According to DFT-r2SCAN, GaNiYb (Pnma) has a nearest neighbours (Ni–Ga) of 2.49 Å and a nearest neighbours (Yb–Ni) of 2.84 Å.

According to DFT-r2SCAN, HfNa3F7 (Cm) has an electron mass (at 14° from a) of 0.62 m_e, an electron mass (along b) of 0.64 m_e and an electron mass (at 14° from the normal to the ab plane) of 0.65 m_e.

According to DFT-r2SCAN, Bi3Ni3TaMg2 (Cc) has an energy above hull of 95 meV/atom, a cohesive energy of 3.75 eV/atom, a density of 9.80 g/cm³ and a formation energy with spin-orbit coupling of -0.134 eV/atom.

According to DFT-r2SCAN, Ca2La3Sb3O14 (R-3m) has a quadrupole coupling size (Sb) of 196 MHz and a highest NQR line (Sb) of 58.7 MHz.

According to r2SCAN+rVV10, MoV2Te2Se4 (P3m1) has a nearest neighbours (V–Se) of 2.51 Å and a nearest neighbours (Mo–Te) of 2.70 Å.

According to DFT-r2SCAN, FeGeSe (P2_1/c) has an electron mass (at 7° from a) of 1.2 m_e, an electron mass (at 7° from the normal to the ab plane) of 1.4 m_e and an electron mass (along b) of 3.1 m_e.

At the DFT-r2SCAN level, MgSrSi (P6_3/mmc) shows an electron effective mass of 0.22 electron masses.

According to DFT-r2SCAN, GaAg5Mg2 (Pbam) has a field gradient Vzz (Mg) of -0.29 ×10²¹ V/m², a field gradient's asymmetry (Mg) of 0.32, a quadrupole coupling size (Mg) of 1.40 MHz, a highest NQR line (Mg) of 0.412 MHz, a field gradient Vzz (Ga) of 2.02 ×10²¹ V/m² and a field gradient's asymmetry (Ga) of 0.41.